DFT results

MgCdZn₂O₄(010) [Amm2], 8.0 Å thick film
functional: r2SCAN meta-GGA
E_vac − E_VBM: 5.06 eV